{"formula": "TiAl2", "sg": "Cmmm", "case": "+3.6% shear strain between [010] and [100]", "xc": "EAM (force field)", "strain energy per atom [meV atom⁻¹]": 5.438, "shearing stress (τ) [GPa]": 2.902}
{"formula": "SnSSe", "sg": "P-3m1", "xc": "PBE+D3(BJ)", "density of electronic states g(E) within roughly 0.2 eV on either side of the Fermi level [states/eV per atom]": 0.439}
{"formula": "BiSbS3", "case": "2D sheet, +1.6% in-plane biaxial strain", "xc": "HSE06@PBE", "computed band gap Eg [eV]": 1.2}
{"formula": "Ga2LuAlO6", "sg": "R3", "xc": "HSE06@PBE", "computed Eg^dir [eV]": 5.142}
{"formula": "BaSrZr2O6", "sg": "I-42m", "xc": "r2SCAN", "remark": "doubtful", "hole eff. mass (directional harmonic avg.) [m₀]": 2.514}
{"formula": "AgCu3Ni2Sn2", "sg": "Amm2", "case": "ε_biax = +1.5% in the (010) plane", "xc": "PET-MAD-S 1.6 (machine-learned potential)", "strain energy per atom [meV atom⁻¹]": 2.892, "mean in-plane normal stress in the tension-positive convention [GPa]": 2.185}
{"formula": "stannite Cu2ZnSnSe4", "case": "(110) in-plane biaxial strain of -2.4%, no out-of-plane cell relaxation", "xc": "MACE-MPA-0 (machine-learned potential)", "strain energy per atom [meV atom⁻¹]": 11.73, "mean in-plane normal stress in the tension-positive convention [GPa]": -3.465}
{"formula": "CsCl-type NiTi", "xc": "PBEsol", "density of electronic states g(E) within roughly 0.2 eV on either side of the Fermi level [states/eV per atom]": 1.365, "⟨vF⟩ [10⁵ m/s]": 3.465}
{"formula": "rock-salt CdTe", "xc": "PBE+D3(BJ)", "remark": "doubtful: it includes the strain energy of another functional's geometry", "E − EWZ [meV atom⁻¹]": 69.58}
{"formula": "EuCaTi2O6", "sg": "P4/mmm", "xc": "MACE-MPA-0 (machine-learned potential)", "elastic stiffness constant C44 [GPa]": 97.03}
{"formula": "Li3SbNi2O6", "sg": "C2/m", "case": "C2/m order with 56% unlike pairs", "xc": "SCAN", "remark": "doubtful: it includes the strain energy of another functional's geometry", "formation energy from the elements [eV/atom]": -1.8}
{"formula": "Hf2ZrN2", "sg": "R-3m", "case": "-1.2% biaxial strain in the (10-10) plane", "xc": "PBE", "density of electronic states g(E) within roughly 0.2 eV on either side of the Fermi level [states/eV per atom]": 0.367, "strain energy per atom [meV atom⁻¹]": 5.851, "mean in-plane normal stress in the tension-positive convention [GPa]": -5.484}
{"formula": "tetragonal YOCl", "sg": "P4/nmm", "case": "+4.5% biaxial strain in the (110) plane, other dimensions held", "xc": "PBE", "strain energy per atom [meV atom⁻¹]": 28.43, "mean in-plane normal stress in the tension-positive convention [GPa]": 5.191}
{"formula": "CrRuCN", "sg": "R3m", "case": "on the lattice of CrMoCN", "xc": "PBE", "density of electronic states g(E) within roughly 0.2 eV on either side of the Fermi level [states/eV per atom]": 0.805, "⟨vF⟩ [10⁵ m/s]": 1.644, "degree of spin polarisation around EF [%]": 53.38, "maximum atom-resolved spin moment [μB]": 1.942}
{"formula": "PtPdGeSi", "sg": "P2_1/m", "case": "ε_biax = +1% in the (100) plane", "xc": "CHGNet 0.3.0 (machine-learned potential)", "V/N [Å³/atom]": 16}
{"formula": "In3Cu5O4", "sg": "C2", "case": "ε_biax = +2% in the (001) plane", "xc": "r2SCAN", "maximum first-shell bond length around oxygen [Å]": 1.879, "perpendicular strain ε⊥ along the (001) normal [%]": -3.075}
{"formula": "Hf2Zn", "sg": "I4/mmm", "xc": "PBEsol", "V/N [Å³/atom]": 19}
{"formula": "ZnWO3", "sg": "R-3c", "case": "+1.5% axial strain in the [11-20] direction", "xc": "PBEsol", "density of electronic states g(E) within roughly 0.2 eV on either side of the Fermi level [states/eV per atom]": 0.403, "strain energy per atom [meV atom⁻¹]": 1.770, "uniaxial stress (+ tensile, − compressive) [GPa]": 3.846}
{"formula": "MnFePt2", "sg": "I-4m2", "case": "-1% axial strain in the [001] direction", "xc": "PBE", "mean transverse strain ε_trans [%]": 0.324}
{"formula": "Mn2NbVO7", "sg": "Ima2", "xc": "r2SCAN", "computed band gap on the k-point mesh, which may exceed the true gap (0 if below 0.1 eV) [eV]": 0.50}
{"formula": "InGaAl2P4", "sg": "P3m1", "case": "+1.5% biaxial strain in the (0001) plane", "xc": "PET-OMat-S (machine-learned potential)", "remark": "without LO-TO splitting", "highest-frequency Γ mode without LO–TO splitting [1/cm]": 427}
{"formula": "LiMg7", "sg": "P-6m2", "case": "ε_biax = -0.5% in the (0001) plane", "xc": "PBEsol", "lowest q = 0 optical phonon frequency ν_opt (minus sign if imaginary) [1/cm]": 103.9}
{"formula": "FeSe", "case": "2D sheet, -0.8% in-plane biaxial strain", "xc": "PBE", "remark": "doubtful", "average nearest-neighbor distance [Å]": 2.299, "vertical height h between the lowest and highest atoms [Å]": 2.795, "smallest first-neighbour distance of selenium [Å]": 2.299, "maximum first-shell bond length around selenium [Å]": 2.299}
{"formula": "In2MnFeO6", "sg": "P-6m2", "xc": "PBE", "maximum atom-resolved spin moment [μB]": 3.943}
{"formula": "TaW3Si8", "sg": "Pmmm", "xc": "SevenNet-l3i5 (machine-learned potential)", "V/N [Å³/atom]": 14}
{"formula": "MgMnTe2", "sg": "P3m1", "xc": "PET-OMat-S (machine-learned potential)", "elastic stiffness constant C44 [GPa]": 9.99}
{"formula": "VMoSe5", "sg": "Pm", "case": "at 2.5 GPa", "xc": "PBE", "remark": "doubtful: the cells may differ in a second way, such as a distortion that only some of them made, so their differences needn't come from the stated change", "density [g/cm^3]": 5.724, "average nearest-neighbor distance [Å]": 2.407, "V-site bond distance averaged over the first neighbor shell [Å]": 2.532}
{"formula": "Zr5C2N3", "sg": "R-3m", "case": "ε_biax = -1.5% in the (0001) plane", "xc": "PBE", "a [Å]": 3.237, "cell length c [Å]": 40.56, "density [g/cm^3]": 7.066, "average nearest-neighbor distance [Å]": 2.294, "smallest first-neighbour distance of nitrogen [Å]": 2.279, "maximum first-shell bond length around nitrogen [Å]": 2.336}
{"formula": "SbFeNi2O6", "sg": "R3", "case": "ε_biax = +2% in the (0001) plane", "xc": "PBE", "V/N [Å³/atom]": 11}
{"formula": "BaPCl", "sg": "Cc", "case": "ε_biax = -3% in the (001) plane", "xc": "PET-OMAD-S (machine-learned potential)", "V/N [Å³/atom]": 29}
{"formula": "BeTeO4", "sg": "I-4", "case": "+3.6% shear strain between [100] and [001]", "xc": "r2SCAN", "remark": "without LO-TO splitting", "highest-frequency Γ mode without LO–TO splitting [1/cm]": 846}
{"formula": "GeSi3O8", "sg": "Cmmm", "xc": "GW (G₀W₀@PBE)", "computed band gap Eg [eV]": 6.2}